First-principles data

a mean-field microkinetic model on optB88-vdW//rev-vdW-DF2 (worse than guessing on published processes) run on plasma-free ALD of Rh on Rh(111) with (ethylcyclopentadienyl)(1,3-cyclohexadiene)Rh(I) pulsed first, CH₃CH₂I second and H₂ third, doses: 10 Pa for 2 s then 100 Pa for 10 s then 100 Pa for 10 s, with 5 s purges, chd: 1,3-cyclohexadiene (remark: this model missed its lab check; the model has no sink for the precursor's carbon, so any that stays limits growth; self-limited growth) finished: net areal density of Rh atoms added per cycle at 300 °C = 2.0 atoms/nm², net areal density of Rh atoms added per cycle at 400 °C = 1.5 atoms/nm²
a mean-field microkinetic model on r2SCAN+rVV10//rev-vdW-DF2 (worse than guessing on published processes) run on thermal ALD of RhSi on Si-terminated MnP-type RhSi(011) (axes b < a < c) from Rh(acac)(CO)2, then Si3H8, doses: 10 Pa for 2 s then 100 Pa for 10 s, with 5 s purges, acac: acetylacetonate (remark: this model missed its lab check; growth from the precursor alone may be false; the precursor already loosens a ligand as it lands; the model has no sink for the precursor's carbon, so any that stays limits growth; saturation is unsure, as dense layers rebuild the surface; no growth of RhSi, with solid C favoured; that may be false, as this functional puts deposition too far uphill) finished: net areal density of Rh atoms added per cycle at 100 °C = 0.00 atoms/nm², net areal density of Si atoms added per cycle at 100 °C = 0.00 atoms/nm²